Computed values

Crystal & Case & Theory & Remark & Energy relative to AbC AccA stacking [meV per unit cell] & Vertical separation between the closest atomic planes of neighboring layers [angstrom] & Electrostatic potential offset between vacuum plateaus (top minus bottom) [mV] \\
\hline
bilayer of GaSe-type GaInSe2 (Se-Ga-In-Se from the bottom) on SnSe2 midway between AbC AccA and AbC BaaB stacking & stacking sequence read from the bottom up, capital letters denote anions, lattice-matched by strain & LDA & not checked against measurements & 21.80 & 3.078 & -165.5 \\